Computed values

- amorphous Si₃N₄ bearing 4.3 NH₂ groups and 4.3 NH groups per square nanometer, surface N atom (bonded to 3 Si, and to Hf of the adsorbate; 1.5 Å below the adsorbate-free surface's top heavy atom) beside intact adsorbed HfCl4, θ = 0.86 nm⁻²: PBEsol ΔSCF on r2SCAN+rVV10 geometries (remark: its lab check passed, but had no case like this; one small patch, and a learned potential made the glass; the surface is metastable, as it has a lower form) nitrogen 1s ionisation energy referred to the adsorbate-free surface's vacuum level after calibration against a single measured line 402.10 eV, N 1s chemical shift referenced to the substrate's own N 1s line 0.93 eV
- (101)-oriented α-cristobalite SiO₂ with a single-silanol surface concentration of 4.9 × 10¹⁴ cm⁻², N atom (in Cl2H2NZr; bonded to 2 H and Zr; accepting an H bond from O) of the adsorbed product of the step O-ZrCl3* + NH3 → O-ZrCl2(NH2)* + HCl (earlier: ZrCl4 binds at O-H and loses Cl as HCl), θ = 0.61 nm⁻²: HSE06 ΔSCF on r2SCAN+rVV10 geometries (remark: its lab check passed, but had no case like this; the product may have lower forms) nitrogen 1s ionisation energy referred to the adsorbate-free surface's vacuum level after calibration against a single measured line 403.88 eV